DFT results

crystal & space group & method & result \\
\hline
AgNi2Se3 & P-3m1 & r2SCAN & ⟨V_Bader⟩(Ag) 19.9 Å3; ⟨V_Bader⟩(Ni) 11.3 Å3; ⟨V_Bader⟩(Se) 22.6 Å3 \\
YScMg4Zn2 & P-4m2 & r2SCAN & optical dielectric constant (real part, 633 nm) -1.6; dielectric loss factor ε″ at 633 nm wavelength 19 \\
Na2TlAg3Br6 & C2/m & r2SCAN+rVV10 & splitting of the top two valence bands 0.72 eV \\
Ni2Al2Si & Pmmn & r2SCAN & mean atomic volume 13.0 A^3/atom \\